Computed values

r2SCAN on r2SCAN+rVV10 geometries gives aluminum replacing hafnium paired with a vacancy of oxygen at the 180-degree domain wall on (100) in polar orthorhombic (Pca21) Hf₀.₅Zr₀.₅O₂ (tetragonal mode reversed, polar layers unshifted, cations ordered in alternating (001) planes, net defect charge +1, positions (0, 0, 0) and (0.25, -0.25, -0.25) in the non-polar parent unit cell, O site with CN = 3, 51 Å² of wall per defect pair) (remark: not checked against measurements; the defect partly reverses its neighbours; the defect changes its form as the wall passes; a layer can be half reversed, so the wall's places are only nominal; the wall slides freely from some places; the wall is held partway through a step, so it depends on the defects' spacing; uncorrected for its images' field, which can attract the wall) a binding energy to the wall (positive if they attract) of 1.215 eV.

HSE06 hybrid DFT predicts that the Si_{Te} defect in 2H-molybdenum ditelluride has a highest stable charge of 0.00 e.

r2SCAN+rVV10//rev-vdW-DF2 gives the reaction Al(N(CH3)2)3* → Al(N(CH3)2)2* + N(CH3)2* on Al-terminated θ-CuAl2(001) (remark: the same calculation in rev-vdW-DF2 missed its lab check) an activation barrier from the adsorbed reactant of 1.09 eV and an energy of the transition state relative to the gas-phase reactant of -1.83 eV.

HSE06 on r2SCAN geometries gives an In atom (with a share of the trapped electrons; neighbours O at 2.09, 2.18, 2.26 and 2.38 Å; nearest metal In at 2.84 Å; 1.64 Å from the defect) at an O vacancy holding one H (charge -1; as H on metal; the missing O was bonded to 3 In; nearest metals In at 1.6 Å, In at 1.9 Å, In at 2.1 Å, Zn at 3.0 Å and Zn at 3.3 Å) in reduced-density amorphous InGaZnO₄ (ρ = 4.75 g cm⁻³) (remark: such values missed their lab check, which had only other elements; a learned potential made the glass; it may ionize in a larger cell; metals trap two of the electrons, and in HSE06 such forms are almost never as stable as charge +1; the sign means little, as η is near 1) a quadrupole coupling C_Q of ¹¹⁵In of 268 MHz and a field-gradient asymmetry η of 0.92.

r2SCAN-D4//ωB97X-D3(BJ) gives the gas-phase dissociative ionization e⁻ + MgCl(OiPr) → Mg(OiPr) + Cl⁺ + 2 e⁻ (remark: not checked against measurements) a thermochemical threshold energy at 0 K of 17.74 eV.

HSE06 (relaxed in HSE06) gives a-InGaZnO (In:Ga:Zn = 3:2:1) with one O atom replaced by N (O site originally coordinated by two Ga at 1.85 and 1.97 Å and two In at 2.25 and 2.63 Å) (remark: a learned potential made the glass; not checked against measurements, and a related check on crystals missed; one site in one model) a transition level below conduction band (+1/0) of 1.30 eV and a transition level above valence band (+1/0) of 1.30 eV.

r2SCAN with HSE06 band edges predicts that the Cr_{Ti} defect in tetragonal perovskite PTO (remark: a charge may not be stable; a further charge may be stable; this method missed its lab check) has a highest stable charge of 2 e.

rev-vdW-DF2 on r2SCAN+rVV10 geometries predicts that the reaction Si-O + HCl → Si-Cl + H-O of one molecule with one Si-O bond in organosilicate glass (SiCOH) in porous form (methyl:Si = 2:3, cell formula Si₂₇C₁₈O₄₅H₅₄) (for one 1.64 Å Si–O bond selected for low transition-state energy, attacked Si coordinated by 3 O and 1 C, leaving O by 2 Si, Si–O–Si angle 133°) (remark: not checked against measurements; the glass is a bond-switching model) has an energy of the molecule beside the bond before it reacts (relative to the free gas and the empty glass) of -0.40 eV.

LAK on r2SCAN geometries gives an O atom (neighbours Ga at 1.75 Å (which has 3 O), Ga at 1.78 Å (4 O); 3.68 Å from the defect) at an O vacancy holding one H (charge 0; as H on metal; the missing O was bonded to 2 Ga and 2 Zn; nearest metals Zn at 1.9 Å, Ga at 2.1 Å, Ga at 2.1 Å, Zn at 2.3 Å and Zn at 3.2 Å) in amorphous Ga-Zn-O with Ga:Zn = 1:1 (remark: not checked against measurements; a learned potential made the glass; this form is never the stable one in HSE06) an isotropic ¹⁷O hyperfine coupling of -27.1 MHz, a principal ¹⁷O hyperfine value (smallest in size) of -1.3 MHz, a principal ¹⁷O hyperfine value (middle in size) of -2.4 MHz and a principal ¹⁷O hyperfine value (largest in size) of -77.7 MHz.

ωB97X-D3(BJ) predicts that gaseous IrCp(cod)⁻ (doublet, anion of: (1,5-cyclooctadiene)(cyclopentadienyl)iridium) (remark: the ion is at best metastable) has a Hirshfeld charge on the Ir atom of 0.17 e, a Hirshfeld charge on the cyclopentadienyl ligand of -0.54 e, a Hirshfeld charge on the 1,5-cyclooctadiene ligand of -0.64 e, a Hirshfeld spin population on the Ir atom of 0.58, a Hirshfeld spin population on the cyclopentadienyl ligand of 0.25 and a Hirshfeld spin population on the 1,5-cyclooctadiene ligand of 0.17.

HISS gives N_2O≡Si dangling bond near the Si(001)/Si₄O₅N₂ interface (1.9 Å into the amorphous Si4O5N2 from interface 1, total charge 0, reaction: Si-H + NH3 → Si-NH2 + H2) (remark: one path at one site in one model; a route with other bond changes is lower; an end point may not be fully relaxed; more than one step, with one saddle converged; not checked against measurements) a reverse barrier of 2.66 eV.

r2SCAN+rVV10//rev-vdW-DF2 predicts that the reaction SiBr2I2* → SiBrI2* + Br* on Si-terminated tetragonal WSi2(112) (remark: not checked against measurements; an adsorbate has partly split; a pose with a barely broken bond is lower) has a reaction energy (each species adsorbed separately) of -1.46 eV.

ωB97M-V//ωB97X-D3(BJ) gives the gas-phase dissociation (SiCl3)2O⁺ → SiCl3OSiCl2⁺ (rearranged) + Cl (parent molecule: hexachlorodisiloxane) (remark: not checked against measurements) a dissociation energy at 0 K of 1.04 eV.

harmonic transition-state theory on RPBE//rev-vdW-DF2 gives Co(CH₂CHCH₂)(CO)₂* dissociation into Co(CH₂CHCH₂)(CO)* and CO* on the Al/Co-terminated CoAl(110) surface (remark: an earlier saddle may be higher) a log10 of the forward rate constant in s⁻¹ (200 °C) of 10.8, a log10 of the forward rate constant in s⁻¹ (300 °C) of 11.2, a log10 of the forward rate constant in s⁻¹ (400 °C) of 11.5 and a log10 of the backward rate constant in s⁻¹ (300 °C, per site at unit coverages) of 11.6.

r2SCAN+rVV10 on rescaled rev-vdW-DF2 geometries gives one Sb-for-Si substitution 1.9 Å deep in PtSi(011) with Si termination (indexed with b < a < c) (remark: the same calculation in rev-vdW-DF2 missed its lab check on pure metals; run without spin, though it may be magnetic; metastable, as the impurity lies lower away from the site) a substitution energy (Sb taken from gaseous SbH3 minus 3/2 H2, Si returned to solid Si) of 0.04 eV and a segregation energy (from the like site 5.1 Å deep, negative if this site is favored) of -0.22 eV.

PBEsol (partly with r2SCAN force constants) + T-matrix and Boltzmann transport gives a vacancy on O's site in monoclinic hafnia (O_3c site, uncharged defect, N_def = 1×10²⁰ cm⁻³, directional average) (remark: the same calculation in r2SCAN missed its lab check; the host's anharmonic force constants fit less well than usual; a lower structure may have been missed; this charge state may not be the stable one) a lattice thermal conductivity at 200 K of 17.7 W/(m K), a lattice thermal conductivity at 400 K of 8.67 W/(m K) and a lattice thermal conductivity at 600 K of 5.95 W/(m K).

r2SCAN with semicore states predicts that an O atom (bonded to 3 In at 2.04 to 2.17 Å) in amorphous mixed oxide of indium, gallium and zinc in the atomic proportions 10:1:1 (no defects, quench #4) (remark: such values missed their lab check; a learned potential made the glass) has a quadrupole coupling C_Q of ¹⁷O of 5.00 MHz.

r2SCAN meta-GGA predicts that an O atom (bonded to 1 In, 1 Ga and 1 Zn; 2.67 Å from the defect) at interstitial H (charge -1; as a hydroxyl; nearest metals Ga at 2.3 Å, In at 2.4 Å, In at 2.6 Å, Zn at 2.7 Å and In at 2.9 Å) in amorphous mixed oxide of indium, gallium and zinc in the atomic proportions 2:1:2 (remark: such values missed their lab check; a learned potential made the glass; metals trap two of the electrons, and in HSE06 such forms are almost never as stable as charge +1) has a quadrupole coupling C_Q of ¹⁷O of 4.70 MHz and a field-gradient asymmetry η of 0.19.

HSE06 hybrid DFT predicts that the Irᵢ defect in silicon (most favourable atomic arrangement for each defect charge) has a change in formation energy at a hydrostatic volume change of -1.5% (charge -1, Fermi level at the valence band top) of 74 meV, a change in formation energy at a hydrostatic volume change of +1.5% (charge -1, Fermi level at the valence band top) of -74 meV, a change in formation energy at -2% biaxial strain in the (001) plane in the most favourable orientation (charge -1, Fermi level at the valence band top) of 6 meV, a change in formation energy at +2% biaxial strain in the (001) plane in the most favourable orientation (charge -1, Fermi level at the valence band top) of -308 meV, a change in formation energy at -1% strain under uniaxial stress along [110] in the most favourable orientation (charge -1, Fermi level at the valence band top) of -45 meV and a change in formation energy at +1% strain under uniaxial stress along [110] in the most favourable orientation (charge -1, Fermi level at the valence band top) of -69 meV.

rev-vdW-DF2 predicts that cyclo[C(CHC)CHCHCHCH]* on Rh(111) (remark: this method missed its lab check) has a formation energy (against CH4(g) and H2(g)) of 6.05 eV.

HSE06 on r2SCAN geometries gives Si:As (Fd-3m, [As] = 3.9×10²⁰ cm⁻³, 0.781% of Si sites) (periodic dopants in the neutral charge state, lattice vectors of the r2SCAN-relaxed undoped host, spin-orbit effects omitted) (remark: this method missed its lab check) a Fermi level above the valence band edge of 1.279 eV, an optical effective mass of the electrons of 0.337 m_e and a unscreened plasma energy of 1.26 eV.

ωB97M-V/SMD//B3LYP-D4 predicts that the aqueous cleavage of the Zn-O bond of Zn(OH)(H2O)2-OGa(OH)2(H2O) (a cluster model of an oxide of In, Ga, Zn or Sn, such as IGZO or ITO) by oxalic acid (3 further explicit waters, etchant at 1 mol/L, a path on which the metal first binds the new group) (remark: this method missed its lab check; includes the metal's uptake of water; the metal may hold too few waters; forms with a further bridge, which can be much lower, were left out) has a Gibbs energy of the fourth transition state relative to the separated reactants (Zn-O breaks, 25 °C) of -47.3 kJ/mol and a Gibbs energy of the product complex relative to the separated reactants (25 °C) of -67.2 kJ/mol.

r2SCAN+rVV10 predicts that a freestanding ZrO₂ membrane with (001) faces and 6 cation layers, derived from the tetragonal P42/nmc polymorph (indexing cell: 3.6 × 3.6 × 5.2 Å, supercell: 2×1, surfaces: bare) (remark: not checked against measurements) has an effective coordination number in cation layer 1 (counted from the surface, mean of both faces) of 4.6, an effective coordination number in cation layer 2 (counted from the surface, mean of both faces) of 5.8 and an effective coordination number in cation layer 3 (counted from the surface, mean of both faces) of 6.2.

transition-state theory on optB88-vdW//r2SCAN+rVV10 predicts that the reaction [C4H10O3P]* + Ru(dmbd)(CO)3 → [C4H10O3P]Ru(dmbd)(CO)2* + CO (Ru(dmbd)(CO)3 = tricarbonyl(2,3-dimethylbutadiene)ruthenium) at a full inhibitor layer of butylphosphonic acid (bound by BuPO3H2 → PC4H10O3* + ½ H2; 5.4 per nm²), less one molecule per cell, on bare copper(111) (in-plane cell area 1.48 nm², pressure of the gas 10 Pa) (remark: not checked against measurements; from a constrained structure, not a true saddle; the final products' energy is unknown; the reference layer relaxed to a lower form; with estimated vibrations) has a log10 of the net rate per site in s⁻¹, ignoring competing reactions (150 °C) of -36.3, a log10 of the net rate per site in s⁻¹, ignoring competing reactions (250 °C) of -30.0 and a log10 of the net rate per site in s⁻¹, ignoring competing reactions (350 °C) of -25.8.